Computed values

Task: estimate the r2SCAN, without spin-orbit coupling, over all directions result for CsPrS2 (R-3m).
Answer: conduction-band effective mass 0.53 mₑ